compound & symmetry & method & result \\
\hline
ScTaO4 & Cmc21 & r2SCAN meta-GGA & lattice constant a 3.733 Å; lattice constant b 15.64 Å; lattice constant c 5.219 Å; density 6.317 g/cm³; mean distance to the nearest neighbour 1.957 Å; mean distance from Ta to its 6 nearest neighbours 1.988 Å \\
monoclinic MgHg$_{2}$Zn$_{3}$O$_{6}$ & C2 & DFT (PBEsol) & volume 14 Å³/atom \\